1. Sb₃AlNAs₃ (space group Cm): PBEsol first-shell ⟨d⟩ at the Sb site 2.683 Å